DFT results

beta-gallium monosulfide (P63/mmc, no. 194) by r²SCAN -> net moment 0.00 μB per atom
Ir10BeZn9 (Cm, no. 8) by r²SCAN -> net moment 0.00 μB per atom
Pr2TeSe2 (Pnma, no. 62) by r²SCAN (remark: 4f moments left out) -> net moment 0.00 μB per atom
BiSeI (bismuth selenide iodide) (P3m1, no. 156) by rev-vdW-DF2 -> net moment 0.00 μB per atom
CsInB2N2 (C2, no. 5) by r2SCAN+rVV10 -> net moment 0.00 μB per atom
BiMg6ScO9 (P21/m, no. 11) by r2SCAN+U -> net moment 0.00 μB per atom
K2Zn2PdO4 (P42/m) by r²SCAN -> net moment 0.00 μB per atom
TiSi2 (titanium disilicide) (Immm, no. 71) by r²SCAN -> net moment 0.00 μB per atom
In2WO6 (P42/mnm, no. 136) by LDA -> net moment 0.00 μB per atom
SrPbAlTaO6 (F-43m) by r²SCAN -> net moment 0.00 μB per atom
WMo2Fe3Ge3 (P3m1, no. 156) by r²SCAN -> net moment 0.00 μB per atom
TcGa31Sn7Sb16AsTe8 (Cm) by r2SCAN+rVV10 -> net moment 0.00 μB per atom
LiNb2S4 (Pnnm, no. 58) by r2SCAN+rVV10 -> net moment 0.00 μB per atom
Ba6Zn6Ge6O23(O2) (P1) by r²SCAN -> net moment 0.00 μB per atom
FeGa (C2/m, no. 12) by r²SCAN -> net moment 0.00 μB per atom
CoNi3Pt2 (C2/m) by r²SCAN -> net moment 0.85 μB per atom
In32Sn2Bi30O (Pm, no. 6) by r2SCAN+rVV10 -> net moment 0.00 μB per atom
CsZr2Nb14V9Cr12Si6Te2 (P-6m2, no. 187) by r²SCAN -> net moment 0.00 μB per atom
CdZnSn2As4 (I-4) by r2SCAN+rVV10 -> net moment 0.00 μB per atom
Rb2AgPbBiTe4 (P3m1, no. 156) by r2SCAN+rVV10 -> net moment 0.00 μB per atom
Fe3As (Cmcm, no. 63) by r²SCAN -> net moment 2.00 μB per atom
K2VSbSeS4 (Pnma) by r2SCAN+rVV10 -> net moment 0.00 μB per atom
YCu4Au (F-43m, no. 216) by r²SCAN -> net moment 0.00 μB per atom
Hf2N2Po (P63/mmc) by r²SCAN -> net moment 0.00 μB per atom